DFT results

Within DFT (r2SCAN), KBrF in I4/mmm, No. 139 is found to have an atomic volume of 24 Å³/atom.
Hf2Ti2In2AlGa in Pmm2 (1 + 1 superlattice) was studied in hybrid DFT (HSE06), where its atomic volume equals 19 Å³/atom.
RbBaP in F-43m, No. 216 was studied in hybrid DFT (HSE06), where its atomic volume equals 39 Å³/atom.
SnPbSb2O4Cl2 in Amm2 was studied in LAK, where its atomic volume equals 20 Å³/atom.
ZrScAl in P3m1 (4 + 4 superlattice) was studied in DFT (LDA), where its atomic volume equals 20 Å³/atom.
Within DFT (r2SCAN), ScNiAl2 in Cmcm, No. 63 is found to have an atomic volume of 16 Å³/atom.
Within DFT (r2SCAN), CrB-type YSi is found to have an atomic volume of 22 Å³/atom.
ZnCdGa2O5 in R3m, No. 160 (SL with (m, n) = (1, 1)) was studied in DFT-PBEsol, where its atomic volume equals 12 Å³/atom.